Simulation summary

Calculations on a substitutional arsenic impurity at the antimony site in tetragonal La2Sb (I4/mmm) (substituted fraction x = 1/10) with DFT-PBEsol yield a substitution energy of -0.18 eV. Calculations on a substitutional zirconium impurity at the niobium site in WC-type NbN (substituted fraction x = 1/18) with SevenNet-0 (machine-learned potential) yield a substitution energy of -0.71 eV. Calculations on Bi substituting for Sn in SnMoS4 (P-6m2) (under -2% of biaxial strain in the (0001) plane, 1 in 4) with PET-OMat-S (machine-learned potential) (remark: doubtful: it includes the strain energy of another functional's geometry) yield a substitution energy of 1.23 eV. With PET-MAD-S 1.6 (machine-learned potential), we obtain for a substitutional magnesium impurity at the scandium site (site 3 of 3) in monoclinic ordered Sc0.6In0.2Ga0.2N (Cm) (substituted fraction x = 1/9) a substitution energy of 3.01 eV.